Simulation summary

Ta4Ge2C3 [P-3m1, trigonal] by r2SCAN => total magnetic moment per atom 0.0 μB/atom
Ag3TaS4 [P-43m, cubic] by r2SCAN => mass density 4.67 g/cc, formation energy ΔEcp relative to the most competing phases -20 meV per atom, atomisation energy per atom 4.12 eV/atom
ScMnCo(011) surface [Imma, orthorhombic] by r2SCAN => surface energy per unit area 1.8 J/m2
KAu2Sn2 [I4/mmm, tetragonal] by r²SCAN+rVV10 => atomic volume 26 Å^3/atom
CaLa2ZrO6(11-2) surface [P21/c, monoclinic] by r2SCAN => surface energy per unit area 1.1 J/m2
ZnTa2O6 [Pbcn], (310) surface by r2SCAN => surface energy per unit area 1.1 J/m2
NaTa7Nb2C9 [P4/mmm, tetragonal] by r2SCAN => enthalpy of formation -0.6 eV/atom
SnTe3 [P4/mmm, tetragonal] by r²SCAN+rVV10 => atomic volume 32 Å^3/atom
NbMn6Ge6 [P6/mmm, hexagonal] by r2SCAN (remark: the magnetic order is undecided) => total magnetic moment per atom 0.0 μB/atom
ScTaGe4 [Amm2] by r2SCAN => mass density 8.25 g/cc, formation energy ΔEcp relative to the most competing phases 108 meV per atom, atomisation energy per atom 4.92 eV/atom, D(EF) 0.21 per eV per atom
Li2HfWO6 [R3, rhombohedral], neutral V_O, O-rich by r²SCAN+U => formation energy 5.8 eV
Mn2Co3Ni [Cmmm, orthorhombic] by r2SCAN => highest magnetic moment on any atom 3.27 μ_B, saturation magnetic polarisation Js 2.11 T, unsigned degree of spin polarisation at EF 59 %, energetic preference for ferromagnetism over the lowest-lying alternative ordering 69 meV per magnetic atom
Bi2Ge3O9 [P63/m, hexagonal] by DD-RSH-CAM with spin-orbit coupling => calculated energy band gap 5.8 eV
NH4Cd2ClF4 [Pnma] by r2SCAN => enthalpy of formation -1.6 eV/atom
BaRh8Ga6Bi2 [P4/mmm, tetragonal] by r2SCAN => Wulff-averaged surface energy 0.62 J/m2, percentage of total facet area from the dominant form in the equilibrium morphology 65 %, Wulff shape flatness 3.97, Wulff shape elongation 1, sphericity (Wulff construction) 0.68, 5 nm particle formation energy -0.550 eV/atom
YThAsTe2 [P21/m, monoclinic] by r²SCAN+rVV10 => rigidity modulus 19 GPa, Young's modulus E 47 GPa